First-principles data

With DD-RSH-CAM, we obtain for vanadium at the Hf position in 1T-hafnium disulfide (P-3m1, trigonal) (remark: less sure for a partly filled d or f shell; this method missed its lab check) a transition level ε(0/-1) measured from the VBM of 0.13 eV and a transition level ε(0/-1) measured down from the CBM of 1.94 eV. Calculations on the AbC BcA-stacked ZrSSe/HfSe2 heterobilayer with ZrSSe on top, ordered S-Zr-Se from the bottom (stacking written from the bottom layer up, anion sites capitalized, lattice mismatch fully accommodated by strain) with LDA (remark: not checked against measurements; rough, as the gap is nearly or fully closed) yield a valence-band maximum (VBM) vs. vacuum above the slab of -5.672 eV and an E_CBM − E_vac (top side) of -5.597 eV. Calculations on the band of the wag of CH2 bonded to C and three Ru (one mode per cell) at the reacting site after the step ZnEt2 → ZnEt* + Et* on bare ruthenium (0001) substrate (simulation cell of 1.0 nm²) with r2SCAN+rVV10 (remark: the product may have lower forms) yield a contribution of the assigned motion to the band of 71 %. Calculations on Ga–N bond cleavage in Ga(NH2)2(NH3)-NHGa(NH2)2(NH3) (a cluster model of GaN) by H3PO4 in aqueous solution (3 extra explicit H2O, [etchant] = 1 M, incoming ligand coordinates to the metal first) with PBE0-D3(BJ)/SMD//B3LYP-D4 (remark: this method missed its lab check; includes the metal's uptake of water; the metal may hold too few waters; forms with a further bridge, which can be much lower, were left out) yield a complexation free energy at 25 °C (reactant complex minus separated reactants) of -244.0 kJ/mol, a first transition-state free energy referenced to the reactants at infinite separation (gallium–oxygen bond formation, 25 °C) of -223.7 kJ/mol, a relative free energy of the pre-cleavage intermediate carrying a new non-aqua ligand on the metal (25 °C, sum of isolated reactants set to zero) of -272.9 kJ/mol, a Gibbs energy at 25 °C of the second transition state, where the gallium–nitrogen bond breaks, referenced to infinitely separated reactants of -233.6 kJ/mol and a relative free energy of the product complex (PC) at 25 °C, with the sum of the isolated reactants set to zero of -272.3 kJ/mol. With LDA on r2SCAN+rVV10 geometries, we obtain for a free-standing (100) film of 6 cation layers cut from β (C2/m) Ga2O3 (indexed on a 12.2 × 3.0 × 5.8 Å cell, 2×1 cell, bare, doped with 1 Al for Ga per 35 Å² cell, dopants in the second cation layer) (remark: not checked against measurements) a solution energy (taking up corundum and giving off β-Ga2O3) of 0.251 eV per Al and a change in vacuum-level discontinuity on dopant incorporation (surface near the dopants minus remote surface) of 0.00 eV. With RPBE//rev-vdW-DF2, we obtain for the Langmuir–Hinshelwood step CH3OH* + I* → CH3O* + HI* on the (110) surface of Mo precovered with 5.3 I per nm² (A = 1.12 nm²) (remark: not checked against measurements; the layer rearranges into a higher form than its reference, and a lower one may exist) a ΔE of reaction with adsorbates at infinite separation of 0.84 eV. With RPBE on rescaled r2SCAN geometries, we obtain for the F interstitial (F_i) in Ti2AlN (P6_3/mmc, hexagonal) (at 1 bar F2, assuming no compound formation) (remark: not checked against measurements; beyond the dilute limit, so only a formal value) a log₁₀ ceq (dissolved F atoms per host atom, T = 100 °C) of 22.6, a log₁₀ ceq (dissolved F atoms per host atom, T = 400 °C) of 10.5 and a log₁₀ ceq (dissolved F atoms per host atom, T = 800 °C) of 5.0. Calculations on Mn at the Ga position (Mn_Ga) in cubic gallium phosphide (atoms exchanged with reservoirs of the pure elements) with r2SCAN with HSE06 band edges (remark: not checked against measurements) yield a formation energy ΔEf with the Fermi level at the center of the bandgap of 0.41 eV and a q minimizing the formation energy E_f(q) at EF = Eg/2 above the VBM of -1 e. Calculations on Pd/H/Si(100)-(2×1) (single Pd adatom, one H per dimer atom) with HSE06+D3(BJ)//r2SCAN+rVV10 (remark: the same calculation in r2SCAN+rVV10 missed its lab check on metal adatoms; the adatom is metastable, as it's lower once it enters or rearranges the surface) yield an energy of adsorption from the free atom (negative for stable adsorption) of -3.072 eV. With r2SCAN+rVV10 on rev-vdW-DF2 geometries, we obtain for an ordered monolayer of the alcohol C10H5F17O (R-OH → RO* + ½ H2, R = 1H,1H,2H,2H-perfluorodecyl) on pristine RuAl(110) (3.19 molecules/nm², 2 per cell) (remark: this kind of calculation missed its lab check; r2SCAN+rVV10's magnetism here may be an artefact; such changes were mostly too negative) a work-function modification Δϕ due to the coating of -0.15 eV. Calculations on the surface step SiI2N(CH3)2* → N(CH3)2* + SiI2* on silicon/titanium-terminated C54-TiSi2(131), cell axes a < b < c with harmonic transition-state theory on optB88-vdW//rev-vdW-DF2 (remark: the same calculation in rev-vdW-DF2 missed its lab check on barriers; further bonds break past the saddle) yield a common logarithm of the rate constant of the back reaction in s⁻¹ per site, at 300 °C and unit coverages of 7.9. With harmonic transition-state theory on rev-vdW-DF2, we obtain for IrCl(ads) → Ir(ads) + Cl(ads) on N-covered Ir(111) (3.9 N atoms/nm²) (A = 1.03 nm²) (remark: this method missed its lab check on clean surfaces' barriers) a log10 of the forward rate constant in s⁻¹ at 200 °C of -2.0, a log10 of the forward rate constant in s⁻¹ at 300 °C of 0.5, a log10 of the forward rate constant in s⁻¹ at 400 °C of 2.3 and a common logarithm of the rate constant of the back reaction in s⁻¹ per site, at 300 °C and unit coverages of 9.8. With r2SCAN+rVV10, we obtain for the band of the Hf-O stretch of O bonded to three Hf and Mo (mixed with the Hf-O stretch of O bonded to Hf and Mo; Mo-O stretch of O bonded to three Hf and Mo; one mode per cell) at the reacting site before the step O-H* + O-MoO2Cl* → (O)2MoO2* + HCl (earlier: MoO2Cl2 binds at O-H and loses Cl as HCl) on HfO2(-111) (monoclinic, hydroxylated, terminal OH 2.3/nm², bridging OH 2.3/nm²) (simulation cell of 1.3 nm²) (remark: not checked against measurements; other bonds also changed, which the equation doesn't show; less sure, as it couples to atoms that were held) an out-of-plane IR intensity per cell of 0.7 km/mol. Calculations on the gas-phase conversion of Ta(NH2)3Cl2 to Ta(NH2)4Cl via protonolysis by NH3 with release of HCl with PW6B95-D3(BJ)//ωB97X-D3(BJ) (remark: the same calculation in ωB97M-V missed its lab check on transition metals' reaction enthalpies) yield a 298 K reaction enthalpy of 72.8 kJ/mol. With LDA on r2SCAN+rVV10 geometries, we obtain for a short-circuited LaNiO3(001)/HfO2(001)/LaNiO3(001) capacitor with a polar Pca2_1 film and NiO2-terminated electrodes (8 cation planes, electrodes of cubic perovskite LaNiO3 strained to the film lattice, abrupt interfaces and one polar domain, P referenced to centrosymmetric cubic fluorite) (remark: the same calculation in HSE06 missed its lab check; the electrode is strained by up to 6.6%; an electrode reconstructed; sensitive to spin; a band edge is near the Fermi level in r2SCAN+rVV10, so carriers may spill into the film) a φBn at the interface where P points from the electrode into the film of 4.12 eV, an n-type SBH (polarization into the interface) of 4.12 eV, a Φp (P pointing away from the interface) of 0.16 eV and a hole Schottky barrier height with polarization pointing toward the interface of 0.16 eV. Calculations on Fe on Y's site in cubic Y2O3 (Ia-3) (on the 8a site with 6 O neighbours at a mean 2.28 Å) with r2SCAN yield an unpaired electron count at charge +2 of 3, an unpaired electron count at charge +1 of 4, an unpaired electron count at charge 0 of 5, an unpaired electron count at charge -1 of 4, an unpaired electron count at charge -2 of 3 and a Fe local moment for q = +2 (PAW sphere) of 2.84 μ_B.